Calculations on cubic GaSb(110) covered by anosovite-type Ta$_{3}$N$_{5}$(001) with r2SCAN+rVV10 with HSE06 band edges yield a valence-band offset (Ta$_{3}$N$_{5}$ minus GaSb) of -1.79 eV and a conduction-band offset (Ta$_{3}$N$_{5}$ minus GaSb) of -0.168 eV. With r2SCAN+rVV10 with HSE06 band edges, we obtain for half-Heusler LiAlGe(110) covered by antifluorite K$_{2}$Te(110), coincidence cell 2 a valence-band offset (K$_{2}$Te minus LiAlGe) of -2.13 eV and a conduction-band offset (K$_{2}$Te minus LiAlGe) of 0.328 eV. With r2SCAN+rVV10 with HSE06 band edges, we obtain for cubic ZnTe(110) covered by hexagonal MoTe$_{2}$(0001) a valence-band offset (MoTe$_{2}$ minus ZnTe) of 0.330 eV and a conduction-band offset (MoTe$_{2}$ minus ZnTe) of -0.495 eV. With r2SCAN+rVV10 with HSE06 band edges, we obtain for TiO$_{2}$(101) (I4$_{1}$/amd) covered by rhombohedral RbTmO$_{2}$(10-14) (remark: 4f levels left out) a valence-band offset (RbTmO$_{2}$ minus TiO$_{2}$) of 1.66 eV and a conduction-band offset (RbTmO$_{2}$ minus TiO$_{2}$) of 3.18 eV. Calculations on P31c Si3N4(10-10) on Pna21 ZnGeN2(010) with r2SCAN+rVV10 with HSE06 band edges yield a valence-band offset (Si$_{3}$N$_{4}$ minus ZnGeN$_{2}$) of 0.409 eV and a conduction-band offset (Si$_{3}$N$_{4}$ minus ZnGeN$_{2}$) of 3.29 eV. Calculations on tetragonal CuGaSe$_{2}$(110) covered by cubic PbTe(110) with r2SCAN+rVV10 with HSE06 band edges yield a valence-band offset (PbTe minus CuGaSe$_{2}$) of -0.0585 eV and a conduction-band offset (PbTe minus CuGaSe$_{2}$) of -1.04 eV. Calculations on monoclinic La$_{2}$Si$_{2}$O$_{7}$(001) covered by orthorhombic AlInN$_{2}$(100) [wurtzite (11-20)] with r2SCAN+rVV10 with HSE06 band edges yield a valence-band offset (AlInN$_{2}$ minus La$_{2}$Si$_{2}$O$_{7}$) of 1.78 eV and a conduction-band offset (AlInN$_{2}$ minus La$_{2}$Si$_{2}$O$_{7}$) of -2.66 eV. With r2SCAN+rVV10 with HSE06 band edges, we obtain for rhombohedral Sb$_{2}$Te$_{3}$(0001) covered by tetragonal CaMoO$_{4}$(001) a valence-band offset (CaMoO$_{4}$ minus Sb$_{2}$Te$_{3}$) of -3.43 eV and a conduction-band offset (CaMoO$_{4}$ minus Sb$_{2}$Te$_{3}$) of 1.17 eV. With r2SCAN+rVV10 with HSE06 band edges, we obtain for trigonal CaSb$_{2}$O$_{6}$(10-12) covered by t-ZrO$_{2}$(100), coincidence cell 2 a valence-band offset (ZrO$_{2}$ minus CaSb$_{2}$O$_{6}$) of 0.506 eV and a conduction-band offset (ZrO$_{2}$ minus CaSb$_{2}$O$_{6}$) of 1.39 eV. With r2SCAN+rVV10 with HSE06 band edges, we obtain for tetragonal CuGaS$_{2}$(110) covered by orthorhombic LiB$_{3}$O$_{5}$(100) a valence-band offset (LiB$_{3}$O$_{5}$ minus CuGaS$_{2}$) of -4.16 eV and a conduction-band offset (LiB$_{3}$O$_{5}$ minus CuGaS$_{2}$) of 2.07 eV. With r2SCAN+rVV10 with HSE06 band edges, we obtain for cubic CdSe(110) covered by bixbyite Gd$_{2}$O$_{3}$(110) (remark: 4f levels left out) a valence-band offset (Gd$_{2}$O$_{3}$ minus CdSe) of -0.996 eV and a conduction-band offset (Gd$_{2}$O$_{3}$ minus CdSe) of 3.00 eV. Calculations on Fm-3m GeTe(110) on P41212 SiO2(100) with r2SCAN+rVV10 with HSE06 band edges yield a valence-band offset (GeTe minus SiO$_{2}$) of 4.52 eV and a conduction-band offset (GeTe minus SiO$_{2}$) of -2.75 eV. With r2SCAN+rVV10 with HSE06 band edges, we obtain for cubic LaAlO$_{3}$(100) covered by orthorhombic antiperovskite Ba$_{3}$GeO(010) a valence-band offset (Ba$_{3}$GeO minus LaAlO$_{3}$) of 3.69 eV and a conduction-band offset (Ba$_{3}$GeO minus LaAlO$_{3}$) of -0.598 eV. Calculations on cubic TiCoSb(110) covered by monoclinic TiS$_{3}$(001) with r2SCAN+rVV10 with HSE06 band edges yield a valence-band offset (TiS$_{3}$ minus TiCoSb) of 0.170 eV and a conduction-band offset (TiS$_{3}$ minus TiCoSb) of -0.144 eV. With r2SCAN+rVV10 with HSE06 band edges, we obtain for orthorhombic perovskite BaTiO$_{3}$(100) covered by tetragonal AlInP$_{2}$(001) [zincblende (100)], coincidence cell 3 a valence-band offset (AlInP$_{2}$ minus BaTiO$_{3}$) of 1.99 eV and a conduction-band offset (AlInP$_{2}$ minus BaTiO$_{3}$) of 0.665 eV. With r2SCAN+rVV10 with HSE06 band edges, we obtain for cubic Si(110) covered by monoclinic YNbO$_{4}$(010), coincidence cell 2 a valence-band offset (YNbO$_{4}$ minus Si) of -4.11 eV and a conduction-band offset (YNbO$_{4}$ minus Si) of -0.0455 eV. Calculations on tetragonal CuInSe$_{2}$(101) covered by trigonal Hf$_{2}$N$_{2}$S(01-11) with r2SCAN+rVV10 with HSE06 band edges yield a valence-band offset (Hf$_{2}$N$_{2}$S minus CuInSe$_{2}$) of -0.281 eV and a conduction-band offset (Hf$_{2}$N$_{2}$S minus CuInSe$_{2}$) of 0.727 eV. With r2SCAN+rVV10 with HSE06 band edges, we obtain for orthorhombic MgSiN$_{2}$(010) covered by trigonal La$_{2}$O$_{3}$(01-11) a valence-band offset (La$_{2}$O$_{3}$ minus MgSiN$_{2}$) of -0.680 eV and a conduction-band offset (La$_{2}$O$_{3}$ minus MgSiN$_{2}$) of -0.994 eV. Calculations on tetragonal Bi$_{2}$O$_{2}$Te(103) covered by hexagonal BeO(10-10) with r2SCAN+rVV10 with HSE06 band edges yield a valence-band offset (BeO minus Bi$_{2}$O$_{2}$Te) of -3.29 eV and a conduction-band offset (BeO minus Bi$_{2}$O$_{2}$Te) of 6.10 eV. With r2SCAN+rVV10 with HSE06 band edges, we obtain for tetragonal Bi$_{2}$OS$_{2}$(001) covered by cubic BP(100) a valence-band offset (BP minus Bi$_{2}$OS$_{2}$) of 0.736 eV and a conduction-band offset (BP minus Bi$_{2}$OS$_{2}$) of 1.75 eV. With r2SCAN+rVV10 with HSE06 band edges, we obtain for hexagonal WS$_{2}$(0001) covered by trigonal Ge$_{2}$As$_{2}$Te$_{5}$(0001) a valence-band offset (Ge$_{2}$As$_{2}$Te$_{5}$ minus WS$_{2}$) of 0.482 eV and a conduction-band offset (Ge$_{2}$As$_{2}$Te$_{5}$ minus WS$_{2}$) of -0.570 eV. Calculations on trigonal Te(10-10) covered by rhombohedral KNdS$_{2}$(10-14) with r2SCAN+rVV10 with HSE06 band edges (remark: 4f levels left out) yield a valence-band offset (KNdS$_{2}$ minus Te) of -1.28 eV and a conduction-band offset (KNdS$_{2}$ minus Te) of 1.38 eV. With r2SCAN+rVV10 with HSE06 band edges, we obtain for orthorhombic MgTi$_{2}$O$_{5}$(110) covered by cubic BaS(100) a valence-band offset (BaS minus MgTi$_{2}$O$_{5}$) of 1.93 eV and a conduction-band offset (BaS minus MgTi$_{2}$O$_{5}$) of 0.549 eV. Calculations on cubic Ge(100) covered by trigonal Pr$_{2}$O$_{2}$Se(01-11), coincidence cell 2 with r2SCAN+rVV10 with HSE06 band edges (remark: 4f levels left out) yield a valence-band offset (Pr$_{2}$O$_{2}$Se minus Ge) of -2.21 eV and a conduction-band offset (Pr$_{2}$O$_{2}$Se minus Ge) of 0.121 eV.